Simulation summary

[r2SCAN] Ba2AuF6 (Cmce, orthorhombic): average Ba Bader charge = 1.73 e, average Au Bader charge = 1.10 e, average F Bader charge = -0.76 e
[r2SCAN+rVV10] Ru2TeSe3 (Pm, monoclinic): absorption cross section per particle volume (C_abs/V) for a small sphere immersed in water, 400 to 700 nm = 11 μm²/μm³, absorption cross section per particle volume (C_abs/V) for a small sphere immersed in water, 700 to 1350 nm = 3.3 μm²/μm³
[r2SCAN] LaRhAs2 (R-3m): worst-axis ρ0λ = 378 ×10⁻¹⁶ Ω m²
[r2SCAN] Pt4CuZnAl2 (R-3m, rhombohedral): reflectance at a wavelength of 450 nm = 43 %, reflectance at a wavelength of 550 nm = 51 %, reflectance at a wavelength of 633 nm = 56 %, reflectance at a wavelength of 650 nm = 59 %
[r2SCAN] NiPd2As4 (C2/m, monoclinic): occupation n_3d per Ni atom = 8.8, barycentre of the filled part of the Ni 3d band referenced to the Fermi energy = -2.72 eV, occupation n_4d per Pd atom = 9.1, barycentre of the filled part of the Pd 4d band referenced to the Fermi energy = -3.89 eV, occupation n_4s per As atom = 1.7, barycentre of the filled part of the As 4s band referenced to the Fermi energy = -11.35 eV
[r2SCAN] Pt3CuGa (C2/c, monoclinic): bulk modulus B = 216 GPa
[r2SCAN+rVV10] Ag2ScAlSe4 (Pmn2_1, orthorhombic): electron effective mass along [100] = 1.2 m_0, me* along c = 1.5 m_0, electron effective mass along the b axis = 4.2 m_0
[r2SCAN] V6MnCo (P4/mmm): calculated band gap = 0.00 eV
[r2SCAN] Ru2IrGa3 (P4/mmm, tetragonal): occupation n_4d per Ru atom = 7.5, barycentre of the filled part of the Ru 4d band referenced to the Fermi energy = -2.07 eV, occupation n_5d per Ir atom = 8.1, barycentre of the filled part of the Ir 5d band referenced to the Fermi energy = -3.00 eV, occupation n_4s per Ga atom = 0.9, barycentre of the filled part of the Ga 4s band referenced to the Fermi energy = -7.74 eV
[r2SCAN + SOC] Mn3Pt (P-4m2, tetragonal): orbital magnetic moment of platinum with spins along c = 0.016 μ_B, μ_orb of Pt (spins ∥ a) = 0.025 μ_B
[r2SCAN] La8CoNiIr2 (Cmmm, orthorhombic): magnetic moment per atom = 0.00 μB per atom
[r2SCAN + SOC] Ca2ZnP2 (Cmc2_1, orthorhombic): r2SCAN+SOC band gap = 1.30 eV
[r2SCAN] Ru5Ir (P-62m, hexagonal): Ru 4d partial density of states at the Fermi level per eV per Ru atom = 0.70, Ir 5d partial density of states at the Fermi level per eV per Ir atom = 0.56
[r2SCAN] La2Ru2Ir3B4 (Fmmm, orthorhombic): mean La Bader volume = 19.3 Å³, mean Ru Bader volume = 15.4 Å³, mean Ir Bader volume = 18.7 Å³, mean B Bader volume = 8.2 Å³
[r2SCAN+rVV10] CaPaUS6 (P-31c, trigonal): U–S nearest-neighbor distance = 2.61 angstrom, Pa–S nearest-neighbor distance = 2.64 angstrom, Ca–S nearest-neighbor distance = 2.89 angstrom
[r2SCAN+U] Mn12O5F19 (P1): mean Mn Bader volume = 9.2 Å³, mean O Bader volume = 14.1 Å³, mean F Bader volume = 13.3 Å³